First-principles data

methylated amorphous SiO2 (a model of SiOCH), with 2.8 Si-CH3 and 1.4 OH per nm², carrying the product of Mo(CO)6 → Mo(CO)5* + CO, reaction Mo(CO)5* + H2 → Mo(CO)5(H2) (which leaves the surface), supercell area 1.45 nm², p_gas = 10 Pa by transition-state theory on optB88-vdW//r2SCAN+rVV10 (remark: not checked against measurements; one patch of a glass that a learned potential made; the slab may have a lower form) => log10 of the net rate per site in s⁻¹, ignoring competing reactions (150 °C) -0.8, log10 of the net rate per site in s⁻¹, ignoring competing reactions (250 °C) 0.1, log10 of the net rate per site in s⁻¹, ignoring competing reactions (350 °C) 0.8, log10 of the net rate per site in s⁻¹, ignoring competing reactions (450 °C) 1.3
adsorbate-free amorphous HfO2, reaction MoO2Cl2 → MoO2Cl* + Cl* at a full inhibitor layer of aniline (bound by aniline → C6H6N* + H*; 1.7 per nm²), less one molecule per cell,, supercell area 1.19 nm², p_gas = 10 Pa by transition-state theory on rev-vdW-DF2//r2SCAN+rVV10 (remark: not checked against measurements; an upper limit; one patch of a glass that a learned potential made; the reference layer relaxed to a lower form; with estimated vibrations) => log10 of the reaction probability per collision (400 °C) -0.3
clean Ru(0001) surface, reaction [C2H3O2]* + CoCp(CO)2 → [C2H3O2]Co(C5H5)(CO)* + CO (CoCp(CO)2 = dicarbonyl(cyclopentadienyl)cobalt) at a full inhibitor layer of acetic acid (bound by AcOH → C2H3O2* + ½ H2; 7.6 per nm²), simulation cell cross-section 1.57 nm² by r2SCAN+rVV10 (remark: not checked against measurements; its electronic state is in doubt) => transition-state energy (relative to the separated reactants) 1.93 eV, activation barrier (from the adsorbed state) 2.40 eV
bare W(110), reaction Hf(NMe2)4 → Hf(NMe2)3* + NMe2* (Hf(NMe2)4 = tetrakis(dimethylamido)hafnium) at a full inhibitor layer of octylphosphonic acid (bound by OctPO3H2 → PC8H18O3* + ½ H2; 5.4 per nm²), 1.48 nm² cell by optB88-vdW//r2SCAN+rVV10 (remark: not checked against measurements; a surface atom is drawn up, over an unknown barrier; from a constrained structure, not a true saddle; its electronic state is in doubt; the inhibitors move aside, over an unknown barrier) => transition-state energy (relative to the separated reactants) 14.66 eV, activation barrier (from the adsorbed state) 15.49 eV, shift of the transition-state energy by the inhibitor (inhibited less uninhibited surface, each at its best site) 17.62 eV
bare Si(100), with buckled dimers (p(2×2)) versus amorphous Si3N4 with 4.3 NH2 and 4.3 NH per nm², initial uptake of SiHCl3 with no inhibitor, precursor at 10 Pa by transition-state theory on rev-vdW-DF2//r2SCAN+rVV10 (no better than guessing on published processes) (remark: this method missed its lab check on sticking probabilities; first steps on ideal surfaces, not a film's selectivity; one patch of a glass that a learned potential made; the slab has a lower form; this approach missed its lab check on selectivity; uptake on Si3N4 may be too low) => log10 of the uptake rate on bare Si over that on Si3N4 (400 °C) 1.4, log10 of the uptake rate on bare Si over that on Si3N4 (500 °C) 1.3, log10 of the uptake rate on bare Si over that on Si3N4 (600 °C) 0.6
amorphous MoO3 surface bearing 4.1 OH groups per square nanometer, a model of the native oxide on Mo metal, reaction Ru(EtCp)2 → C14H17Ru* + H* (by C-H scission; Ru(EtCp)2 = bis(ethylcyclopentadienyl)ruthenium) at a full inhibitor layer of bis(dimethylamino)dimethylsilane (bound by SiMe2(NMe2)2 + H* → SiC4H12N* + C2H7N; 2.0 per nm²), simulation cell cross-section 1.46 nm² by optB88-vdW//r2SCAN+rVV10 (remark: not checked against measurements; a structure isn't fully relaxed; from a constrained structure, not a true saddle; one patch of a glass that a learned potential made) => transition-state energy (relative to the separated reactants) 0.80 eV, activation barrier (from the adsorbed state) 1.80 eV, shift of the transition-state energy by the inhibitor (inhibited less uninhibited surface, each at its best site) 0.92 eV
clean Mo(110) surface, MoCl5 adsorbed on a full inhibitor layer of iodoethane (bound by EtI → C2H5* + I*; 2.6 per nm²), simulation cell cross-section 1.54 nm² by transition-state theory on r2SCAN+rVV10 (remark: not checked against measurements; the inhibitors move aside, over an unknown barrier; with estimated vibrations) => Arrhenius activation energy of molecular desorption (400 °C) 4.01 eV, log10 of the prefactor of molecular desorption in s⁻¹ (400 °C) 18.1, log10 of the rate constant of molecular desorption in s⁻¹ (250 °C) -20.6, log10 of the rate constant of molecular desorption in s⁻¹ (400 °C) -11.9, log10 of the rate constant of molecular desorption in s⁻¹ (550 °C) -6.5
pristine TiN(100), bis(N,N'-diisopropylacetamidinato)manganese adsorbed, supercell area 1.78 nm², p_gas = 10 Pa by transition-state theory on r2SCAN+rVV10 (remark: not checked against measurements) => log10 of the equilibrium fractional coverage by the intact molecule, ignoring reactions (250 °C) 0.0
β-Si3N4(0001) with 6.0 OH and 6.0 NH per nm², carrying the product of O-H* + Ru(acac)2(CO)2 → O-Ru(acac)(CO)2* + Hacac, H2 adsorbed, 1.50 nm² cell by HSE06-D3(BJ)//r2SCAN+rVV10 (remark: not checked against measurements; the precursor's own reaction is doubtful; the slab has a lower form) => molecular adsorption energy (negative if bound) -0.50 eV
clean Cu(111) surface, reaction Ru(PhEt)(Et-chd) → Ru(Et-chd)* + PhEt* (Ru(PhEt)(Et-chd) = (1-ethyl-1,4-cyclohexadiene)(ethylbenzene)ruthenium) at a full inhibitor layer of acetylacetone (enol) (bound by Hacac → C5H7O2* + ½ H2; 2.7 per nm²), less one molecule per cell,, supercell area 1.48 nm², p_gas = 10 Pa by transition-state theory on r2SCAN+rVV10 (remark: not checked against measurements; a by-product's leaving isn't counted; from a constrained structure, not a true saddle; the inhibitors move aside, over an unknown barrier; the product can fall back, so it assumes a further step that takes 1 s; with estimated vibrations) => log10 of the net rate per site in s⁻¹, ignoring competing reactions (150 °C) -2.1, log10 of the net rate per site in s⁻¹, ignoring competing reactions (250 °C) -4.1, log10 of the net rate per site in s⁻¹, ignoring competing reactions (350 °C) -5.4
amorphous InGaZnO4 with 6.9 OH per nm², reaction Hf(MeCp)2Me(OMe) → Hf(MeCp)2(OMe)* + Me* (with one of the surface's OH pulled off it and onto the Hf in the product's settled form, so that the unit has no bond to the surface; Hf(MeCp)2Me(OMe) = methoxo(methyl)bis(methylcyclopentadienyl)hafnium), 1.16 nm² cell, gas at 10 Pa by transition-state theory on HSE06-D3(BJ)//r2SCAN+rVV10 (remark: r2SCAN+rVV10 missed its lab check on sticking probabilities; one patch of a glass that a learned potential made; the slab has a lower form; with estimated vibrations) => log10 of the rate constant of the reaction from the adsorbed state in s⁻¹ (250 °C) 6.8
Si(100)-(2×1), with one NH2 and one H on each dimer, and every NH2 on the same side of the row versus amorphous SiO2 with 4.1 OH per nm², initial uptake of methoxo(methyl)bis(methylcyclopentadienyl)hafnium with no inhibitor, precursor supplied at 10 Pa by transition-state theory on HSE06-D3(BJ)//r2SCAN+rVV10 (no better than guessing on published processes) (remark: r2SCAN+rVV10 missed its lab check on sticking probabilities; first steps on ideal surfaces, not a film's selectivity; one patch of a glass that a learned potential made; the reference surface relaxed to a lower form; the slab has a lower form; this approach missed its lab check on selectivity) => log10 of the uptake rate on nitrided Si over that on SiO2 (150 °C) -10.6, log10 of the uptake rate on nitrided Si over that on SiO2 (250 °C) -9.8, log10 of the uptake rate on nitrided Si over that on SiO2 (350 °C) -8.4